{"compound": "LiPuI3", "space_group": "P21/m", "method": "r2SCAN+rVV10", "site moments (Pu) [μB]": 5.42}
{"compound": "La5Ag2N2", "space_group": "Ima2", "method": "r2SCAN+rVV10", "volume [Å³/atom]": 27.1}
{"compound": "Ba2Pd6SbP", "space_group": "R-3m", "method": "r2SCAN", "remark": "metallic, and in good metals electrons carry most of the heat", "bulk over shear modulus": 3.38, "longitudinal sound speed [km/s]": 3.95, "transverse sound speed [km/s]": 1.82, "mean sound speed [km/s]": 2.05, "Debye temperature [K]": 217, "minimum lattice thermal conductivity [W/(m K)]": 0.53}
{"compound": "CaYCu2Si2", "space_group": "P-3m1", "method": "r2SCAN", "wavelength (dip in reflectance) [nm]": 400, "reflectance (dip in reflectance) [%]": 21}
{"compound": "Hf4CoGe", "space_group": "P4/mcc", "method": "r2SCAN", "states at Fermi level with spin-orbit coupling [per eV per atom]": 1.11}
{"compound": "Sc2Rh4GaSn", "space_group": "R-3m", "method": "r2SCAN", "permittivity at 633 nm (ε1)": 0.30, "permittivity at 633 nm (ε2)": 17}
{"compound": "Pd2AuF11", "space_group": "Ibam", "method": "r2SCAN+rVV10", "mean electron effective mass [m_e]": 9.00}
{"compound": "CaSnSe2", "space_group": "P4/nmm", "system": "119Sn Mössbauer spectrum", "method": "r2SCAN+rVV10", "isomer shift against CaSnO3 or SnO2 (Sn) [mm/s]": 3.80, "quadrupole splitting (Sn) [mm/s]": -0.55, "field gradient Vzz (Sn) [×10²¹ V/m²]": 6.69, "field gradient's asymmetry (Sn)": 0.00}
{"compound": "Sb5O7I", "space_group": "P-62c", "system": "Mössbauer signal from 121Sb nuclei", "method": "r2SCAN+rVV10", "mean isomer shift against InSb [mm/s]": -3.76}
{"compound": "Zn2NiAsO6", "space_group": "C2/c", "method": "r2SCAN+U", "mean spins with what they induce (Ni) [μB]": 1}
{"compound": "Mg3Cu2Ga", "space_group": "Fd-3m", "method": "r2SCAN", "absorption of a small sphere in water (400 to 700 nm) [μm²/μm³]": 11, "absorption of a small sphere in water (700 to 1350 nm) [μm²/μm³]": 2.3}
{"compound": "Fe3Ni2", "space_group": "Immm", "method": "r2SCAN with spin–orbit coupling", "orbital moments (spins along a, Ni) [μB]": 0.045, "orbital moments (spins along b, Ni) [μB]": 0.052}